First-principles data

## the reaction IrCl(CO)2* → IrCl(CO)* + CO* on Ir(111) precovered with 3.9 CO per nm², 1.03 nm² cell
harmonic transition-state theory on RPBE//rev-vdW-DF2 results
remark: the barrier may be too high, as the path starts above the reactants' lowest state
log10 of the rate constant of the forward reaction in s⁻¹ at 200 °C: 6.2
log10 of the rate constant of the forward reaction in s⁻¹ at 300 °C: 7.4
log10 of the rate constant of the forward reaction in s⁻¹ at 400 °C: 8.1
base-10 logarithm of the per-site reverse rate constant in s⁻¹ at 300 °C and unit coverages: 5.8

## reaction Ti(NH3)(Cp)* → Ti(NH3)* + (Cp)* on N/Ti-terminated TiN(100)
harmonic transition-state theory on optB88-vdW//rev-vdW-DF2 results
remark: the same calculation in rev-vdW-DF2 missed its lab check on barriers
log10 of the rate constant of the forward reaction in s⁻¹ at 200 °C: -6.2
log10 of the rate constant of the forward reaction in s⁻¹ at 300 °C: -2.7
log10 of the rate constant of the forward reaction in s⁻¹ at 400 °C: -0.3
base-10 logarithm of the per-site reverse rate constant in s⁻¹ at 300 °C and unit coverages: 10.0

## SiI₂CH₂CHCH₂* decomposition to CH₂CHCH₂* + SiI₂* on an Si-terminated PtSi(011) slab with axes labelled so that b < a < c
harmonic transition-state theory on rev-vdW-DF2 results
remark: this method missed its lab check on barriers; a lower path, on which other bonds change too, may exist
log10 of the rate constant of the forward reaction in s⁻¹ at 200 °C: -0.2
log10 of the rate constant of the forward reaction in s⁻¹ at 300 °C: 2.4
log10 of the rate constant of the forward reaction in s⁻¹ at 400 °C: 4.2
base-10 logarithm of the per-site reverse rate constant in s⁻¹ at 300 °C and unit coverages: 4.9

## the reaction MoH(CO)3* → Mo(CO)3* + H* on Mo(110)
harmonic transition-state theory on RPBE//rev-vdW-DF2 results
log10 of the rate constant of the forward reaction in s⁻¹ at 200 °C: 10.5
log10 of the rate constant of the forward reaction in s⁻¹ at 300 °C: 11.0
log10 of the rate constant of the forward reaction in s⁻¹ at 400 °C: 11.4
base-10 logarithm of the per-site reverse rate constant in s⁻¹ at 300 °C and unit coverages: 6.5

## *CH₂C(C)O + *O → *CHC(C)O + *OH on Rh(211)
harmonic transition-state theory on RPBE//rev-vdW-DF2 results
log10 k_fwd (s⁻¹ per site, unit coverages) at 200 °C: -6.5
log10 k_fwd (s⁻¹ per site, unit coverages) at 300 °C: -3.1
log10 k_fwd (s⁻¹ per site, unit coverages) at 400 °C: -0.7
base-10 logarithm of the per-site reverse rate constant in s⁻¹ at 300 °C and unit coverages: -5.4

## reaction Ni(CH3N(CH2)CH2CH(CH3)O)(dmap)* → Ni(dmap)* + CH3N(CH2)CH2CH(CH3)O* on Ni-terminated δ-Ni2Si(100) (axes b < a < c), dmap: 1-dimethylamino-2-propoxide
harmonic transition-state theory on RPBE//rev-vdW-DF2 results
remark: the saddle has no imaginary mode on a rigid slab
log10 of the rate constant of the forward reaction in s⁻¹ at 200 °C: 8.2
log10 of the rate constant of the forward reaction in s⁻¹ at 300 °C: 9.1
log10 of the rate constant of the forward reaction in s⁻¹ at 400 °C: 9.7
base-10 logarithm of the per-site reverse rate constant in s⁻¹ at 300 °C and unit coverages: -3.3

## *WOF₄ + *Al → *WOF₃ + *AlF on W(110)
harmonic transition-state theory on r2SCAN+rVV10//rev-vdW-DF2 results
remark: the same calculation in rev-vdW-DF2 missed its lab check on barriers; the path may rise further; only an estimate, as no saddle converged
log10 k_fwd (s⁻¹ per site, unit coverages) at 200 °C: 12.6
log10 k_fwd (s⁻¹ per site, unit coverages) at 300 °C: 12.6
log10 k_fwd (s⁻¹ per site, unit coverages) at 400 °C: 12.7
base-10 logarithm of the per-site reverse rate constant in s⁻¹ at 300 °C and unit coverages: -1.9

## adsorbed H₂O + adsorbed I → adsorbed HI + adsorbed OH on Si-terminated tetragonal MoSi₂(112)
harmonic transition-state theory on RPBE//rev-vdW-DF2 results
log10 k_fwd (s⁻¹ per site, unit coverages) at 200 °C: 8.2
log10 k_fwd (s⁻¹ per site, unit coverages) at 300 °C: 8.8
log10 k_fwd (s⁻¹ per site, unit coverages) at 400 °C: 9.3
base-10 logarithm of the per-site reverse rate constant in s⁻¹ at 300 °C and unit coverages: 11.1